{"formula": "monoclinic hafnium oxide", "case": "defect pair of titanium substituting for hafnium and zirconium substituting for hafnium, charge +1, spin 1/2, about C1 symmetry, nucleus: O with 1 Ti at 2.06 Å, 1 Zr at 2.24 Å and 1 Hf at 2.27 Å, with the most spin", "xc": "DD-PBE0 on HSE06 geometries", "isotropic ¹⁷O hyperfine coupling a [MHz]": -45.3, "axial ¹⁷O hyperfine coupling b (A∥ = a + 2b) [MHz]": -120, "quadrupole coupling eQVzz/h of ¹⁷O [MHz]": -13.4, "net spin on the atom (in its Voronoi cell) [electrons]": 0.805}
{"formula": "N₂O* → NO* + N* step on the (0001) facet of Ru precovered with 1.3 COD per nm²", "case": "1.59 nm² cell, cod: 1,5-cyclooctadiene", "xc": "RPBE//rev-vdW-DF2", "remark": "not checked against measurements", "reaction energy (each species adsorbed separately) [eV]": -2.26}
{"formula": "rhenium", "sg": "P6₃/mmc", "case": "freestanding 1.25-nm-diameter nanowire oriented along the [2-1-10] direction, 23 atoms per repeat", "xc": "r2SCAN", "mean change in bond length on relaxing from the ideal cut [%]": -1.7, "largest distance between nuclei across the wire [Å]": 11.1}
{"formula": "a-InGaO (In:Ga = 2:1)", "case": "In atom (bonded to 6 O at 2.13 to 2.38 Å), defect-free, quenched sample 3", "xc": "r2SCAN", "remark": "such values missed their lab check, which had only other elements; a learned potential made the glass", "quadrupole coupling C_Q of ¹¹⁵In [MHz]": -94, "field-gradient asymmetry η": 0.43}